Formula	Space group	System	Method	Remark	Result	expt.
BaLaS2F	P4/nmm	+1% biaxial strain in the (100) plane	HSE06	-	calculated bandgap 1.31 eV	-
Sn2Ge2SSe3	R3m	under uniaxial strain of +1.5% in the [11-20] direction	TPSSh	-	calculated min. direct gap 0.554 eV	-
Ni5ZnSe	P4/mmm	-	GGA-PBEsol	-	bulk modulus 182 GPa	-
zirconium disulfide (ZrS2)	P63mc	-1.5% (0001) biaxial strain	HSE06+D3	-	unit-cell parameter a 3.608 Å; lattice parameter c 12.20 Å; crystallographic density D_x 3.752 g/cc; average nearest-neighbour interatomic distance 2.544 Å; minimum first-shell coordination distance d_min of S 2.544 Å; d_max from S to its first coordination shell 2.545 Å	unstrained ZrS2 (phase not stated): density 3.87 g/cm³ (hexagonal)
Mg2NiN2	C2/m	-1.5% (001) biaxial strain	r2SCAN+rVV10	-	mean density of states in a window of roughly ±0.2 eV centred on E_F 0.151 states/eV per atom; E(ε) − E(0) 4.510 meV/atom; mean biaxial stress (tension positive) -4.197 GPa	-
lanthanum vanadate (LaVO4)	I41/a	at 1.5 GPa	HSE06	doubtful: it includes the strain energy of another functional's geometry	relative enthalpy ΔH vs. the I41/amd polymorph 24.21 meV/atom	-
YSc2InN	P4/mmm	-	GGA-PBEsol	-	c33 229.1 GPa; c44 71.37 GPa; orientationally averaged unscreened plasma frequency 2.963 eV; free-carrier plasma energy in the ab plane 2.922 eV; Drude plasma energy ħω_p along the c axis 3.045 eV; directionally averaged resistivity–mean free path product 20.81 10⁻¹⁶ Ω m²	-
Ti2Ta2Mn	Fmmm	-	HSE12s	-	mean atomic volume 16.0 A^3/atom	-
Rh2CuSn	P4/mmm	-	GGA-PBEsol	-	c13 184.7 GPa; c33 237.2 GPa; c44 114.2 GPa; orientationally averaged unscreened plasma frequency 3.582 eV; free-carrier plasma energy in the ab plane 3.447 eV; Drude plasma energy ħω_p along the c axis 3.840 eV	-
In2GaAsBi2	I-4m2	in the In2GaAsSb2 lattice	HSE06	-	calculated bandgap 0.00 eV	-
Nb5VCN5	P3m1	-	PET-OMat-S (machine-learned potential)	-	mean atomic volume 10.8 A^3/atom	-
BiInO3	Pna21	-	HSE06	doubtful: two programs disagree under PBEsol	d_max from Bi to its first coordination shell 2.930 Å	-